First-principles data

Within HSE06 on r2SCAN+rVV10 geometries, strontium and tungsten co-doped ZrO2, monoclinic P21/c polymorph, 6.25% and 6.25% of cation sites respectively (cell and ions relaxed to zero stress, single Zr28Sr2W2O64 SQS cell) (remark: not checked against measurements) is found to have an offset of the highest occupied level from that of the polar Pca2_1 phase, aligned at the anions of -0.02 eV and a conduction-band-minimum shift from the polar Pca21 phase's value, anion-aligned of -0.11 eV.